We ran HSE06 on MgZrIrCo (F-43m) (+1.5% biaxial strain in the (110) plane) (remark: without LO-TO splitting) and found that its ω_max(Γ) is 319 cm^-1.
We ran MACE-MPA-0 (machine-learned potential) on NbTiLa2Ge2 (P-4m2, tetragonal) (under biaxial strain of +1% in the (001) plane) and found that its ΔE vs. the undeformed cell is 1.659 meV atom⁻¹ and its average in-plane normal stress (+ tensile, − compressive) is 1.117 GPa.
We ran PBEsol on ZnTi2Hf (P4/mmm, tetragonal) (remark: without LO-TO splitting) and found that its ω_max(Γ) is 244 cm^-1.
When MoTiSSe3 (P3m1, trigonal) is calculated with PBEsol, the average DOS within approximately ±0.2 eV of the Fermi level is 0.322 states/eV per atom.
We ran HISS on VMgO3 (Cmcm, orthorhombic) (under biaxial strain of +0.8% in the (100) plane) and found that its computed VBM–CBM gap is 5.38 eV.
We ran TPSS on MoNbCN (R3m, rhombohedral) and found that its average volume per atom is 11.0 Å³ per atom.
We ran PBEsol on PtTiSi (Pnma, orthorhombic) and found that its G_VRH is 105.0 GPa, its Hill Young's modulus E_H is 269.2 GPa, its VRH Poisson's ratio is 0.282, its longitudinal sound speed in the polycrystalline material is 5.791 km/s, its polycrystalline transverse sound velocity is 3.190 km/s and its θ_D from elastic constants is 433.6 K.
When Zn3BeSe4 (R3m, rhombohedral) is calculated with r2SCAN, the formation energy is -0.84 eV/atom.
We ran WC on InGa3Al2N6 (P-4m2) and found that its average volume per atom is 11.9 Å³ per atom.
When SnRbCsBrCl3I2 (C2, monoclinic) is calculated with PBEsol, the hole conductivity effective mass (directional harmonic mean) is 1.087 mₑ, the G_VRH is 4.13 GPa, the Hill Young's modulus E_H is 10.93 GPa, the highest Γ-point phonon frequency of the simulation cell is 271.7 cm^-1, the VRH Poisson's ratio is 0.322 and the longitudinal sound speed in the polycrystalline material is 1.970 km/s.
We ran PBEsol on CrNi4 (I4/m) and found that its formation energy is -0.03 eV/atom.
We ran r2SCAN+D3(BJ) on Cu2Ga4As2Se3S (C2) and found that its hole conductivity effective mass (directional harmonic mean) is 0.175 mₑ and its formation energy referenced to the I-4m2 phases of CuGa2AsSe2 and CuGa2AsS2 is 0.228 meV atom⁻¹.
When SnCuY (P4/nmm, tetragonal) is calculated with PET-OMat-S (machine-learned potential), the lowest Γ-point phonon frequency excluding acoustic modes (imaginary reported as negative) is 69.93 cm^-1.
When chalcopyrite SnBeAs2 (I-42d, tetragonal) is calculated with PBEsol, the lowest Γ-point phonon frequency excluding acoustic modes (imaginary reported as negative) is 75.47 cm^-1, the lattice thermal conductivity (κ_xx + κ_yy + κ_zz)/3 at 300 K is 22.73 W/mK, the phonon thermal conductivity κ_ph in the plane normal to c at 300 K is 23.20 W/mK, the κ_L along the c axis at 300 K is 21.77 W/mK and the isotopically pure lattice thermal conductivity κ_pure at 300 K, averaged over x, y and z is 23.88 W/mK.
We ran PET-MAD-S 1.6 (machine-learned potential) on Zn4HfSc (P4/mmm, tetragonal) and found that its formation energy is -0.26 eV/atom.
We ran r2SCAN on CuAu2SbSe4 (I-42m, tetragonal) (external pressure of 0.5 GPa) and found that its computed VBM–CBM gap is 0.00 eV.